First-principles data

gas-phase protolysis NiCp(NO) + HCOOH → Ni(HCOO)(NO) + CpH
functional: ωB97X-D3(BJ)
H-O distance (reacting bond in the second reactant): 0.97 Å
H-O Mayer bond order (reacting bond in the second reactant): 0.95